First-principles data

| compound | system | theory | remark | result |
|---|---|---|---|---|
| H/Si(111) at a coverage of one H on every top-layer Si atom | etch step (*Si)3SiH + F(g) → (*Si)3Si• + HF(g) (F• taking H), in-plane cell area of 1.15 nm² | HSE06-D3(BJ)//r²SCAN+rVV10 with a CCSD(T) cluster correction | this method missed its lab check on barriers; a lower path may exist; no saddle was found; semilocal DFT tends to lower or remove radicals' barriers | ΔE_overall (maximum of later-state minus earlier-state energy, incl. desorption) 0.10 eV |
| outward diffusion of N at the Ir(111) surface | 1.7 N atoms/nm², from its most stable site up to 2.15 Å deep to that on the surface | BEEF-vdW on rescaled rev-vdW-DF2 geometries | - | Ea (overall, without ZPE) 0.11 eV |
| hydroxylated α-cristobalite SiO2(101) with 4.9 single silanols per nm² | etch step (*O)2(*S)SiF + HF(g) + H2O(g) → (*O)(*S)SiF2 + *OH + H2O(g) (HF breaking the Si-O back bond, with H2O as the proton's relay; S in place of one of the site's O neighbours), cell area 1.63 nm² | HSE06-D3(BJ)//r²SCAN+rVV10 | r2SCAN+rVV10 missed its lab check on barriers; a better way to the gas may need less | max_(i<j) (Ej − Ei) along the reaction path, including desorption 1.37 eV |
| Ru(0001) with 4.0 Cl per nm² on its terrace | etch step *RuO + *Cl → RuOCl(g) (the Ru is an adatom, and takes Cl from the terrace), 1.01 nm² cell | RPBE//r²SCAN+rVV10 | not checked against measurements; a higher saddle may lie on the way; a structure isn't fully relaxed; the open-shell product is less sure | max_(i<j) (Ej − Ei) along the reaction path, including desorption 3.78 eV |
| O diffusion into the Rh(111) surface | 1.8 O/nm², most stable surface site → most stable subsurface site within the top 2.15 Å | BEEF-vdW on rescaled rev-vdW-DF2 geometries | - | Ea (overall, without ZPE) 3.14 eV |
| F diffusion into the Mo(110) surface | 1.8 F atoms/nm², from its most stable site on the surface to that 2.15 to 4.3 Å deep | BEEF-vdW on rescaled rev-vdW-DF2 geometries | not checked against measurements | Ea (overall, without ZPE) 6.18 eV |
| hydroxylated monoclinic HfO2(-111) with 2.3×10¹⁴ cm⁻² terminal and 2.3×10¹⁴ cm⁻² bridging OH groups | reaction O-H* + HfCp(NMe2)3 → O-Hf(C5H5)(NMe2)2* + HNMe2 (first ligand exchange), surface supercell of 1.31 nm² | ωB97M-V//r²SCAN+rVV10 | r2SCAN+rVV10 missed its lab check on barriers; a barrierless path may exist; a higher saddle may lie on the way; a lower path may exist; includes a rearrangement after desorption | ΔE‡_overall, largest rise from any state to a subsequent one, desorption step included 0.07 eV |
| hydroxylated monoclinic ZrO2(-111), with 2.3 terminal OH, 2.3 bridging OH and 2.3 H2O per nm² | etch step *Zr + *OH + HF(g) → *Zr-F + H2O(g) (HF turning OH into H2O), in-plane cell area of 1.33 nm² | RPBE//r²SCAN+rVV10 | not checked against measurements; a better way to the gas may need less; no saddle was found; the barrier from the intact adsorbed state is unknown | ΔE_overall (maximum of later-state minus earlier-state energy, incl. desorption) 0.42 eV |
| NH2/NH-terminated β-Si3N4(0001) (6.0 NH2/nm², 6.0 NH/nm²) | etch step (*N)2(*NH)Si(OH) + HF(g) + H2O(g) → (*N)2SiF(OH)···*NH2 + H2O(g) (HF adding across the Si-N back bond (to *NH), with H2O as the proton's relay), in-plane cell area of 1.50 nm² | HSE06-D3(BJ)//r²SCAN+rVV10 with a ωB97M-V cluster correction | r2SCAN+rVV10 missed its lab check on barriers; a better way to the gas may need less | ΔE_overall (maximum of later-state minus earlier-state energy, incl. desorption) 1.87 eV |
| (0001)-oriented LaF3 surface | ligand transfer F* + In(CH3)3 → CH3* + InF(CH3)2, which hands CH3 to a top La atom (originally bonded to 9 F), cell area 1.33 nm² | rev-vdW-DF2//r²SCAN+rVV10 | r2SCAN+rVV10 missed its lab check on barriers; a higher saddle may lie on the way; no saddle was found | max_(i<j) (Ej − Ei) along the reaction path, including desorption 2.40 eV |
| otherwise H-terminated diamond (111) surface | reaction H(g) + Cl* → HCl(g) (abstraction by a radical) at a surface C atom, H on an adjacent C, 0.88 nm² surface cell | ωB97M-V//r²SCAN+rVV10 | r2SCAN+rVV10 missed its lab check on barriers; no saddle was found | ΔE‡_overall, largest rise from any state to a subsequent one, desorption step included 0.21 eV |
| N out-diffusion at Al-terminated RuAl(100) | nitrogen at 1.4 atoms per nm², moving from its lowest energy minimum at depths of 2.15 to 4.3 Å to its lowest at depths up to 2.15 Å | BEEF-vdW on rescaled rev-vdW-DF2 geometries | not checked against measurements | Ea (overall, without ZPE) 2.44 eV |